Simulation summary

crystal, symmetry, functional, E_form [eV per atom]
ZnPdNa₂O₄, P2/m, DFT (PBEsol), -1.24